Simulation summary

Crystal & Symmetry & Case & Method & Result \\
\hline
ZnBeF4 & #63 & - & DFT (r2SCAN) & V/N 10.9 Å³ per atom \\
BiO2 & #13 & - & DFT (r2SCAN) & shear modulus 49 GPa; Young's modulus 127 GPa \\
NaV2Mo2O8(AsO4) & #2 & - & r2SCAN+rVV10 & net spin moment 0.00 μB per atom \\
BiAs3O6 & #7 & - & DFT (r2SCAN) & ΔH_f -1.30 eV atom⁻¹ \\
Ba3As14 & R-3m & - & r2SCAN+rVV10 & ΔH_f -0.32 eV atom⁻¹ \\
RuPt3 & R-3m & - & DFT (LDA) & ΔH_f 0.01 eV atom⁻¹ \\
BeGaAl2GeN5 & C2221 & (101) surface & DFT (r2SCAN) & VBM depth below vacuum 5.84 eV \\
Ni2Al5Ge & #11 & (010)-oriented surface, slab: large & DFT (r2SCAN) & chlorine adsorption energy calculated with the r²SCAN functional -1.66 eV; r²SCAN adsorption energy of OH -1.19 eV; r²SCAN adsorption energy difference ΔE_Cl − ΔE_OH -0.47 eV \\
La2MgSnO6 & #148 & - & DFT (r2SCAN) & ΔH_f -3.06 eV atom⁻¹ \\
Ti3Au3C2 & #166 & - & DFT (r2SCAN) & calculated density 11.26 g cm⁻³; decomposition energy (negative if stable) -10 meV atom⁻¹; atomisation energy per atom 5.63 eV atom⁻¹; DOS at E_F 0.34 per eV per atom \\
Pd5Pb & #164 & - & DFT (r2SCAN) & calculated density 12.62 g cm⁻³; decomposition energy (negative if stable) 21 meV atom⁻¹; atomisation energy per atom 4.08 eV atom⁻¹; DOS at E_F 0.89 per eV per atom \\
PtGaSi & P4/nmm & (100) surface, sites: 2 & the study of adsorption in the RPA (on RPBE's orbitals and structures) & ΔE_RPA (top − best non-top site) for H adsorption -0.46 eV; RPA energy of atop CO relative to its most stable non-atop site -0.22 eV \\